At the revPBE level, Cs2Sb (cesium antimonide) [Pnma, No. 62] (remark: it relaxed far from the starting structure) shows a formation energy per atom of -0.37 eV atom⁻¹.
At the vdW-DF-cx level, BaSrTi2O6 [Fm-3m] shows a formation energy per atom of -3.32 eV atom⁻¹.